Computed values

transition-state theory on r2SCAN+rVV10 gives tricarbonyl(trimethylenemethane)ruthenium adsorbed on HfO₂(1̄11) (monoclinic, chlorinated, terminal Cl 2.3/nm², bridging Cl 6.9/nm²) (1.31 nm² surface unit cell, gas-phase pressure of 10 Pa) (remark: not checked against measurements; includes the strain of a crowded layer) a log₁₀ of the equilibrium fractional surface coverage of the undissociated molecule at 250 °C, reactions excluded of -8.9.

transition-state theory on r2SCAN+rVV10 predicts that the reaction Ru(EtCp)2 → Ru(EtCp)* + EtCp* (Ru(EtCp)2 = bis(ethylcyclopentadienyl)ruthenium) at a full inhibitor layer of butanethiol (bound by BuSH → C4H9S* + ½ H2; 6.1 per nm²) on clean W(110) (1.48 nm² surface unit cell, gas-phase pressure of 10 Pa) (remark: not checked against measurements; from a constrained structure, not a true saddle; the final products' energy is unknown; the inhibitors move aside, over an unknown barrier; with estimated vibrations) has a log10(net TOF / s⁻¹) at 150 °C, without competing reactions of -118.0, a log10(net TOF / s⁻¹) at 250 °C, without competing reactions of -95.8 and a log10(net TOF / s⁻¹) at 350 °C, without competing reactions of -80.7.

rev-vdW-DF2//r2SCAN+rVV10 predicts that the reaction [C8H17S]* + Ru(EtCp)2 → EtCp* + [C8H17S]Ru(EtCp) (Ru(EtCp)2 = bis(ethylcyclopentadienyl)ruthenium) at a full inhibitor layer of 1-octanethiol (bound by OctSH → C8H17S* + ½ H2; 5.6 per nm²) on bare TiN(100) (1.78 nm² cell) (remark: not checked against measurements; from a constrained structure, not a true saddle; its electronic state is in doubt) has an Ea from the adsorbed state of 13.46 eV.

r2SCAN+rVV10 predicts that Co(CO)3(NO) adsorbed on a full inhibitor layer of butanethiol (bound by BuSH → C4H9S* + ½ H2; 6.1 per nm²), less one molecule per cell, on bare Cu(111) (1.48 nm² cell) (remark: not checked against measurements) has a molecular E_ads, negative for exothermic adsorption of -0.49 eV.

transition-state theory on r2SCAN+rVV10 predicts that the reaction O-H* + MoCl5 → O-MoCl4* + HCl on α-cristobalite SiO2(101) with 4.9 single silanols per nm² (1.63 nm² cell, gas at 10 Pa) (remark: this method missed its lab check on sticking probabilities; a lower path may exist; a proton moves first, over the path's highest saddle; includes a surface proton's move) has a log10(net TOF / s⁻¹) at 150 °C, without competing reactions of 3.2, a log10(net TOF / s⁻¹) at 250 °C, without competing reactions of 2.2, a log10(net TOF / s⁻¹) at 350 °C, without competing reactions of 1.5 and a log10(net TOF / s⁻¹) at 450 °C, without competing reactions of 1.0.

transition-state theory on r2SCAN+rVV10 gives bis(hexafluoroacetylacetonato)copper adsorbed on a full inhibitor layer of (dimethylamino)trimethylsilane (bound by SiMe3(NMe2) → SiC5H14N* + ½ H2; 1.9 per nm²), less one molecule per cell, on clean Ru(0001) (1.57 nm² surface unit cell, gas-phase pressure of 10 Pa) (remark: not checked against measurements; with estimated vibrations) a log₁₀ of the equilibrium fractional surface coverage of the undissociated molecule at 250 °C, reactions excluded of 0.0.